First-principles data

Q: What does r2SCAN+D4 give for zinc-blende AlAs (F-43m)?
A: The shear modulus is 45 GPa and the Young's modulus is 114 GPa.
As measured, it has a shear modulus of 44 GPa and a Young's modulus of 116 GPa.

Q: What does r2SCAN+U give for Nd8BiCr7O24 (neodymium bismuth chromium oxide) (P-1, triclinic)?
A: The shear modulus is 82 GPa and the Young's modulus is 213 GPa.

Task: estimate the r2SCAN+rVV10 result for Ba2ZnO3 (barium zinc oxide) (C2/c, monoclinic).
Answer: shear modulus 38 GPa and Young's modulus 101 GPa

Task: estimate the r²SCAN result for La2Sc2Si2O (I4/mmm).
Answer: shear modulus 56 GPa and Young's modulus 137 GPa

Q: What does r²SCAN give for ZrTa2N (zirconium tantalum nitride) (P4/nmm, tetragonal)?
A: The shear modulus is 82 GPa and the Young's modulus is 219 GPa.

Q: What does r2SCAN+rVV10 give for FeSb2Se4 (C2/m, monoclinic)?
A: The shear modulus is 11 GPa and the Young's modulus is 30 GPa.

Task: estimate the r²SCAN result for Sr6PbO8 (strontium lead oxide) (Fm-3m, cubic).
Answer: shear modulus 51 GPa and Young's modulus 129 GPa

Q: What does r²SCAN give for SnTaS2 (tin tantalum sulfide) (P6_3/mmc, hexagonal)?
A: The shear modulus is 34 GPa and the Young's modulus is 89 GPa.

Q: What does r²SCAN give for Ce2Zn (C2/c)?
A: The shear modulus is 24 GPa and the Young's modulus is 63 GPa.

Task: estimate the r²SCAN result for La2Zr3Ge4 (lanthanum zirconium germanide) (P2_1/c, monoclinic).
Answer: shear modulus 58 GPa and Young's modulus 146 GPa

Task: estimate the r2SCAN+rVV10 result for AgZnGaTe3 (silver zinc gallium telluride) (C222, orthorhombic).
Answer: shear modulus 19 GPa and Young's modulus 51 GPa

Task: estimate the r²SCAN result for intermetallic MgZr2 (R-3m, rhombohedral).
Answer: shear modulus 45 GPa and Young's modulus 112 GPa

Q: What does r²SCAN give for intermetallic NiAl2 (I4/mmm, tetragonal)?
A: The shear modulus is 77 GPa and the Young's modulus is 192 GPa.

Task: estimate the r²SCAN result for NbIrB3 (Cmcm).
Answer: shear modulus 166 GPa and Young's modulus 424 GPa

Q: What does r2SCAN+rVV10 give for Hg8Cd3TiTe12 (P1)?
A: The shear modulus is 13 GPa and the Young's modulus is 35 GPa.

Q: What does r²SCAN give for Ti3Co2Ga3 (P-4m2)?
A: The shear modulus is 70 GPa and the Young's modulus is 179 GPa.

Task: estimate the r²SCAN result for Cu2CdSnTe3Se (Cm, monoclinic).
Answer: shear modulus 21 GPa and Young's modulus 55 GPa

Task: estimate the r2SCAN+rVV10 result for Na2CdTe2 (sodium cadmium telluride) (Ibam, orthorhombic).
Answer: shear modulus 9 GPa and Young's modulus 24 GPa

Q: What does r²SCAN give for Mn2Co3Si (manganese cobalt silicide) (Cmmm, orthorhombic)?
A: The shear modulus is 124 GPa and the Young's modulus is 310 GPa.

Task: estimate the r²SCAN result for Fe3Ga4Si (P-1).
Answer: shear modulus 58 GPa and Young's modulus 148 GPa

Q: What does r²SCAN give for TaMnSi (tantalum manganese silicide) (P-62m, hexagonal)?
A: The shear modulus is 112 GPa and the Young's modulus is 275 GPa.

Task: estimate the r2SCAN+rVV10 result for LaMo6Se4S4 (P1, triclinic).
Answer: shear modulus 42 GPa and Young's modulus 109 GPa

Q: What does r2SCAN+U give for CaCuF4 (I4/mcm)?
A: The shear modulus is 38 GPa and the Young's modulus is 100 GPa.

Q: What does r²SCAN give for Ac4Ir6O19 (actinium iridium oxide) (I23, cubic)?
A: The shear modulus is 67 GPa and the Young's modulus is 175 GPa.